We ran PBE on Fe₆GaSb (space group P6̄m2) (spins alternating (0001) planes) and found that its magnetization M is 0.0 μB per atom.

We ran PBEsol on ordered Cd₀.₂₅Zn₀.₇₅F₂ (space group C2/m) and found that its low-frequency dielectric constant is 8.

We ran r2SCAN on Ge₃NiPd₅ (space group Amm2) and found that its longest Ni bond length in the first coordination shell is 2.387 Å.

When an isolated sheet of PtSe₂ is calculated with PBEsol, the electron affinity (EA) is 4.4 eV.